Simulation summary

Compound & Case & Theory & Remark & E$_{removal}$ (easiest site found, any ligands from the surface) [eV] \\
\hline
SrO-terminated (001) surface of tetragonal SrTiO$_{3}$, bare before adsorbing 5.0 HBr per nm² & removal of one surface atom as H2O(g), cell area 1.21 nm² & HSE06//r2SCAN+rVV10 & not checked against measurements; a rebuilt layer, which a real surface needn't reach; an upper bound & 1.64 \\
Si(110), with one H on each top Si atom, after adsorbing 9.6 H per nm² & removal of one surface atom as SiH4(g), 1.25 nm² cell & RPBE//r2SCAN+rVV10 & not checked against measurements; a rebuilt layer, which a real surface needn't reach; an upper bound & 0.77 \\
Ge(100)-(2×1) surface with every dimer terminated by one H per atom, loaded with 4.7 HCl/nm² & removal of one surface atom as GeHCl2(g), cell area 1.28 nm² & rev-vdW-DF2//r2SCAN+rVV10 & not checked against measurements; a rebuilt layer, which a real surface needn't reach; an upper bound & 2.61 \\
initially bare GaAs(110), after adsorbing 4.4 Br per nm² & removal of one surface atom as GaBr3(g), 1.35 nm² cell & RPBE//r2SCAN+rVV10 & not checked against measurements; a rebuilt layer, which a real surface needn't reach; an upper bound & 1.64 \\
4H-SiC(000-1), with one H on each top C atom, after adsorbing 6.1 HF per nm² & removal of one surface atom as SiF3(g), 0.98 nm² cell & rev-vdW-DF2//r2SCAN+rVV10 & not checked against measurements; a rebuilt layer, which a real surface needn't reach; an upper bound; on the hexagonally stacked one of this polytype's two terraces & 3.68 \\
initially bare CoSi2(111), ending in a Si-Co-Si trilayer, after adsorbing 16.4 S per nm² & removal of one surface atom as SiS(g), 1.10 nm² cell & r2SCAN+rVV10 & not checked against measurements; a rebuilt layer, which a real surface needn't reach; an upper bound; may include the layer's own relaxation & 3.73 \\
AlN(10-10) with one fluorine (F) on each top Al and one H on each top N, in which 2.2 N per nm² are replaced by 3 F each & removal of one surface atom as AlF3(g), cell area 0.93 nm² & RPBE//r2SCAN+rVV10 & not checked against measurements; a rebuilt layer, which a real surface needn't reach; an upper bound & 1.30 \\
initially bare Au(100), after adsorbing 5.9 Cl per nm² & removal of one surface atom as AuCl3(g), 1.34 nm² cell & RPBE//r2SCAN+rVV10 & not checked against measurements; an upper bound & 2.08 \\
N adsorbed on clean Ru(10-10), coverage 6.5 nm⁻² & removal of one surface atom as Ru(g), cell area 0.92 nm² & RPBE//r2SCAN+rVV10 & not checked against measurements; an upper bound; its electronic state is in doubt; r2SCAN+rVV10's magnetism here may be an artefact & 6.79 \\
diamond(111), with one H on each top C atom, after adsorbing 1.1 HCl per nm² & removal of one surface atom as CCl(g), cell area 0.88 nm² & HSE06//r2SCAN+rVV10 & not checked against measurements; a rebuilt layer, which a real surface needn't reach; an upper bound & 10.16 \\
HCl-adsorbed a-Al$_{2}$O$_{3}$ (7.2 HCl/nm², initially bare surface) & removal of one surface atom as H2O(g), cell area 1.11 nm² & RPBE//r2SCAN+rVV10 & not checked against measurements; a rebuilt layer, which a real surface needn't reach; an upper bound; one patch of a glass that a learned potential made & 0.44 \\
surface obtained by adsorbing 7.0 HBr per nm² on the bare (001) face of anatase TiO$_{2}$ & removal of one surface atom as TiBr4(g), cell area 1.28 nm² & RPBE//r2SCAN+rVV10 & not checked against measurements; a rebuilt layer, which a real surface needn't reach; an upper bound; the starting surface has a lower form & 0.09 \\
GaN(0001) slab with F at three per four uppermost Ga atoms, after 1.0 N per nm² were each swapped for 3 F & removal of one surface atom as GaF3(g), cell area 1.05 nm² & HSE06//r2SCAN+rVV10 & not checked against measurements; a rebuilt layer, which a real surface needn't reach; an upper bound; the polar slab has an unscreened field & 4.03 \\
(111)-oriented bixbyite-phase Y$_{2}$O$_{3}$ with HBr adsorbed on its previously bare surface at an areal density of 1.5 nm⁻² & removal of one surface atom as H2O(g), cell area 1.94 nm² & HSE06//r2SCAN+rVV10 & not checked against measurements; an upper bound & 3.20 \\
Si$_{0.5}$Ge$_{0.5}$(100)-p(2×2) buckled dimers + 3.3 O/nm² (adsorbed on the bare surface) & removal of one surface atom as GeO(g), cell area 1.23 nm² & rev-vdW-DF2//r2SCAN+rVV10 & not checked against measurements; a rebuilt layer, which a real surface needn't reach; an upper bound; one random arrangement of the alloy & 4.04 \\
initially bare Ir(100), after adsorbing 0.9 Cl per nm² & removal of one surface atom as Ir(g), 1.18 nm² cell & r2SCAN+rVV10 & not checked against measurements; an upper bound & 7.99 \\
β-Si$_{3}$N$_{4}$(0001) surface bearing 6.0 OH and 6.0 NH per nm², with 0.7 HCl per nm² adsorbed & removal of one surface atom as NH3(g), cell area 1.50 nm² & RPBE//r2SCAN+rVV10 & not checked against measurements; an upper bound; the starting surface has a lower form & 3.28 \\
initially bare α-MoO$_{3}$(010) slab carrying 7.0 adsorbed HBr per nm² & removal of one surface atom as H2O(g), cell area 1.29 nm² & rev-vdW-DF2//r2SCAN+rVV10 & not checked against measurements; a rebuilt layer, which a real surface needn't reach; an upper bound; the slab may be too thin & 0.82 \\
Br adsorbed on clean InP(110), coverage 4.1 nm⁻² & removal of one surface atom as InBr(g), cell area 1.47 nm² & RPBE//r2SCAN+rVV10 & not checked against measurements; a rebuilt layer, which a real surface needn't reach; an upper bound & 1.72 \\
N adsorbed on clean Rh(111), coverage 12.1 nm⁻² & removal of one surface atom as Rh(g), cell area 0.75 nm² & rev-vdW-DF2//r2SCAN+rVV10 & not checked against measurements; a rebuilt layer, which a real surface needn't reach; an upper bound; r2SCAN+rVV10's magnetism here may be an artefact & 6.95 \\